Calculated properties

hybrid DFT (HSE06) gives the (10-10) surface of hexagonal Cu4Mn3Ge2 [P-62m, no. 189] (6.0 Å film) (remark: doubtful: it includes the strain energy of another functional's geometry) a γ_surf of 1.0 J m⁻².

DFT (PBEsol) gives the (001) surface of V [Fd-3m] (4.6 Å film) a γ_surf of 3.0 J m⁻². As measured, V (bcc, Im-3m) has a mean surface energy of 2.5 J/m².